Computed values

rVV10 run on S4V3 (P6_3/m), Bi_V, 1/12 substitution finished: density of states within about 0.4 eV of the Fermi level = 0.565 states/eV per atom
HSE06 run on MgZr2, (10-11) film, t ≈ 14 Å, outermost Mg atoms replaced with Cd finished: calculated band gap = 0.00 eV
TM run on Al4Pt2Rh(10-11) surface (R-3m), d_slab = 10.8 Å finished: calculated band gap = 0.00 eV
LDA run on CoNbGe2 (P4/nmm), (100) surface, 7.4 Å film (remark: doubtful: it includes the strain energy of another functional's geometry) finished: surface energy = 2.10 J/m²
HSE06 run on CuPt2Y (P4/mmm), neutral Y_Cu, 32-atom supercell, elemental reference states (remark: doubtful: it includes the strain energy of another functional's geometry) finished: formation energy = 0.33 eV
r²SCAN run on CoCuNi2 (P4/mmm) finished: volume = 10.8 Å³ per atom
r2SCAN+D3(BJ) run on S2Se6TaW3 (P3m1), N_S (site 2 of 2), 1/6 substitution finished: density of states within about 0.4 eV of the Fermi level = 0.240 states/eV per atom
r²SCAN run on Fe6Nb6O23S (P1) (remark: not the ground state) finished: largest spin moment on one atom = 4.123 μB